Computed values

Formula, Symmetry, Method, Remark, Result
(211) A15 Mo3Ge surface, -, DFT-r2SCAN, -, work function φ 4.24 eV
(110) Ti4O3N surface, "Pm-3m, no. 221", DFT-r2SCAN, perhaps lowered by a distortion, γ_surf 1.58 J/m2